Computed values

[DFT (PBEsol)] In2SbAs (space group P-4m2), neutral Cu interstitial, 32-atom cell: greatest distance moved by any host atom = 0.108 angstrom
[DFT (PBEsol)] Si3CGe2 (space group No. 156), C_i^{×}, 24-atom cell: greatest distance moved by any host atom = 0.628 angstrom
[DFT (PBEsol)] In2GaSb3 (space group No. 156), Li_i^{×}, 24-atom cell: greatest distance moved by any host atom = 0.112 angstrom
[DFT (r2SCAN)] NbP (space group No. 109), Nb_i^{×}, 36-atom cell: greatest distance moved by any host atom = 0.474 angstrom
[DFT (PBE)] In5AlN6 (space group No. 156), Li_i^{×}, 36-atom cell: greatest distance moved by any host atom = 1.230 angstrom
[DFT (PBE)] ZrN (space group No. 194), H_i^{×}, 36-atom cell: greatest distance moved by any host atom = 0.048 angstrom
[DFT (PBEsol)] Cd2SSe (space group No. 166), Cd_i^{×}, 28-atom cell: greatest distance moved by any host atom = 0.464 angstrom
[DFT (PBEsol)] LaYCl6 (space group No. 174), O_i^{×}, 24-atom cell: greatest distance moved by any host atom = 0.836 angstrom
[rev-vdW-DF2] 2H-PbI2 (space group No. 164), Cu_i^{×}, under -3% of biaxial strain in the (0001) plane, 27-atom cell: greatest distance moved by any host atom = 0.391 angstrom
[DFT (PBE)] rock-salt SnSe (space group No. 225), O_i^{×}, 32-atom cell: greatest distance moved by any host atom = 0.388 angstrom
[DFT (PBEsol)] InGaO3 (space group R32), neutral H interstitial, 40-atom cell: greatest distance moved by any host atom = 0.238 angstrom
[DFT (PBEsol)] Pb2ZrTiO6 (space group No. 25), V_O^{×} (next to 1 Zr), 30-atom cell: greatest distance moved by any host atom = 0.657 angstrom
[DFT (r2SCAN)] In3GaAl2N6 (space group No. 1), N_i^{×}, 24-atom cell: greatest distance moved by any host atom = 0.654 angstrom
[DFT (PBEsol)] Ca4Hf3ZrS12 (space group No. 6), V_S^{×} (site 7 of 12), 40-atom cell: greatest distance moved by any host atom = 0.355 angstrom
[DFT (PBEsol)] YSi2 (space group P6/mmm), neutral C interstitial, 24-atom cell: greatest distance moved by any host atom = 0.129 angstrom
[DFT (PBE)] Ga3AsSb2 (space group No. 156), Ga_i^{×}, 24-atom cell: greatest distance moved by any host atom = 0.141 angstrom